Computed values

1. Zn7Cu4La3 (space group #12), neutral Vac(La) center (site 1 of 2), supercell size: 28 atoms: DFT-r2SCAN density of states N(E) averaged over approximately EF ± 0.4 eV 0.506 states/eV per atom
2. NbTi3N4 (space group #221), Zr(Ti) center, 1 of 12 replaced: AM05 density of states N(E) averaged over approximately EF ± 0.4 eV 0.431 states/eV per atom
3. AlPt6Y2 (space group #12), (001) surface, 18.0 Å thick film: DFT-PBEsol density of states N(E) averaged over approximately EF ± 0.2 eV 0.458 states/eV per atom
4. Bi2RhY (space group #12), Au(Rh) center, 1 of 8 replaced: DFT-HSE06 (remark: doubtful: the cells may differ in a second way, such as a distortion that only some of them made, so their differences needn't come from the stated change) substitution energy E_sub 0.39 eV
5. GaHgTlF6 (space group #149): DFT-PBEsol elastic tensor component C13 22.14 GPa, elastic tensor component C33 27.58 GPa, elastic tensor component C44 11.10 GPa, ν_VRH 0.371
6. In4Ag5 (space group #2): DFT-PBEsol density of states N(E) averaged over approximately EF ± 0.2 eV 0.323 states/eV per atom
7. SnZn2Se4 (space group #111): DFT-r2SCAN lattice parameter along the a axis 5.668 angstrom, unit-cell parameter c 5.569 angstrom
8. InPd3 (space group #221), Ta(In) center, 1 of 8 replaced: DFT-HSE06 density of states N(E) averaged over approximately EF ± 0.4 eV 0.418 states/eV per atom
9. NbNi2Al5 (space group I4/mmm), (100) surface, 5.9 Å film: r2SCAN+rVV10 density of states N(E) averaged over approximately EF ± 0.2 eV 0.400 states/eV per atom
10. Co6Hf3B3SiGe2 (space group #42): DFT-HSE06 theoretical Eg 0.00 eV
11. AuPd4La2Sb3 (space group #21), Pt(Pd) center (site 2 of 3), 1 of 12 replaced: DFT-PBEsol lattice parameter along the a axis 6.401 angstrom, b 6.461 angstrom, unit-cell parameter c 10.50 angstrom, mean distance between the dopant and its 4 nearest neighbours 2.652 angstrom, relative variation of the volume per atom 0.057 %
12. ZnCdMg2O4 (space group #6), neutral Vac(Cd) center (site 2 of 2), relative to the pure elements, supercell of 32 atoms: WC (remark: doubtful: it includes the strain energy of another functional's geometry) E_form 5.18 eV
13. Rh3Ni2 (space group I4/mmm), neutral Rh vacancy (next to 4 Ni and 8 Rh), 25-atom cell, Ni-rich: DFT-HSE06 (remark: doubtful: it includes the strain energy of another functional's geometry) E_form 2.10 eV
14. MoTa5 (space group #123), neutral O(i) center, supercell size: 24 atoms: DFT-HSE06 density of states N(E) averaged over approximately EF ± 0.4 eV 0.804 states/eV per atom
15. IrCa4O6 (space group #167), Zr(Ca) center (6-fold site), 1 of 16 replaced: DFT-PBEsol net spin magnetization integrated over the cell 1.999 Bohr magnetons, maximum local spin moment 0.450 Bohr magnetons
16. Ru (space group Fm-3m), (110) surface, 16.0 Å film: DFT-r2SCAN specific surface energy 2.91 J/m^2
17. ZrCuGaS3 (space group Cmcm), neutral S-on-Cu antisite, 36-atom cell: DFT-r2SCAN mean outward displacement of first-shell atoms from the defect site 0.596 angstrom, maximum change in position of a host atom 1.317 angstrom
18. R-phase bismuth iron oxide, Au(Bi) center, 1 of 8 replaced: r2SCAN+rVV10 (remark: doubtful: it includes the strain energy of another functional's geometry) substitution energy E_sub 4.47 eV
19. NiCoScGe2 (space group #119), (100) surface, 5.7 Å thick film: DFT-HSE06 theoretical Eg 0.00 eV
20. IrCoTa2Ge2 (space group #35): MACE-MPA-0 (machine-learned potential) transverse elastic wave velocity in the polycrystal 1.986 km s⁻¹, elastic Debye temperature θD 256.5 K
21. Cu5Zn4In (space group P4/mmm): DFT-r2SCAN crystallographic density Dx 8.688 g cm⁻³, mean nearest-neighbor separation 2.557 angstrom, average nearest-neighbor distance around In (CN = 14) 2.908 angstrom
22. W2S3Te (space group #10), two-dimensional crystal, 1L: r2SCAN+D3(BJ) (remark: doubtful) conduction band minimum below the vacuum level 3.31 eV
23. Cu2MgSiSe3Te (space group #8), (010) surface, 16.3 Å thick film: DFT-r2SCAN specific surface energy 0.54 J/m^2
24. FeW2Ta3 (space group #123), Al(Fe) center, 1 of 4 replaced: DFT-r2SCAN lattice parameter along the a axis 3.216 angstrom, unit-cell parameter c 9.443 angstrom, mean distance between the dopant and its 8 nearest neighbours 2.768 angstrom, relative variation of the volume per atom 1.256 %